Computed values

With r²SCAN+rVV10, we obtain for tetragonal Sr5SbP2 (space group I4/mcm, #140) a net moment of 0.00 μB per atom.

Calculations on the 193Ir Mössbauer spectrum of Ir2TiSi (space group Cmcm) with r2SCAN yield a quadrupole splitting (Ir) of -1.78 mm/s, a field gradient Vzz (Ir) of -10.2 ×10²¹ V/m² and a field gradient's asymmetry (Ir) of 0.93.